## V$_2$Sr$_3$O$_8$ (space group No. 166), Sc replacing Sr (Sc$_{Sr}$) (6-fold site), 1 in every 12 substituted
optPBE-vdW results
remark: doubtful: it includes the strain energy of another functional's geometry
substitution energy E$_{sub}$: 1.79 eV

## USbTe (space group No. 129), Zr replacing U (ZrU), 1 in every 8 substituted
DFT (PBEsol) results
near-Fermi-level density of states (DOS, window half-width ≈ 0.4 eV): 1.944 states/eV per atom
electron spin polarization in an energy window around E$_F$: 84.58 %
total spin magnetic moment of the cell: 18.2 μB
largest on-site spin moment: 2.366 μB

## HgZnCu$_4$Ge$_2$Se$_6$Te$_2$ (space group No. 38)
r2SCAN meta-GGA results
volumetric mass density: 6.057 g/cm^3
avg. NN distance r$_{NN}$: 2.455 Å
cell parameter a: 8.231 Å
cell length b: 8.171 Å
c-axis lattice parameter: 11.37 Å
avg. distance from Hg to its 4 NNs: 2.708 Å

## (100) Ag$_5$Pt$_6$ surface (space group No. 12), thickness t = 7.4 Å
DFT (PBEsol) results
theoretical energy gap: 0.00 eV